Calculated properties

| Crystal | Symmetry | Case | Theory | Remark | Result |
|---|---|---|---|---|---|
| KBa₂BiO₅ (potassium barium bismuth oxide) | Immm | (010)-plane biaxial strain: -1% | r²SCAN | - | longest distance from K to its first shell of neighbours 3.267 Å; strain normal to the (010) plane 0.846 % |
| HfZrCS | P6₃mc | - | LDA+SOC | - | density of states within about 0.2 eV of the Fermi level 0.200 states/eV per atom |
| CoCuAl₄ intermetallic | R-3m | with the lattice vectors of PtCuAl₄ | r²SCAN | - | resistivity times mean free path, ρλ (along c) 11.97 10⁻¹⁶ Ω m² |
| WPt₂ intermetallic | Immm | external pressure of 4 GPa | HISS | without LO-TO splitting | highest zone-center phonon frequency 205 cm⁻¹ |
| TaSi2CGe2 | Imm2 | - | GGA-PBEsol | - | volume 17.5 Å³ per atom |
| CsLiCdF₆ (cesium lithium cadmium fluoride) | P312 | - | HSE06 | - | density of states within about 0.2 eV of the Fermi level 0.849 states/eV per atom |
| CsRbNa2S2 | P4mm | - | HSE06 | - | volume 29.4 Å³ per atom |
| hexagonal GaTe | - | +5.4% shear deformation between [11-20] and [1-100] | rVV10 | - | lowest optical phonon at the zone centre (negative if imaginary) 15.01 cm⁻¹ |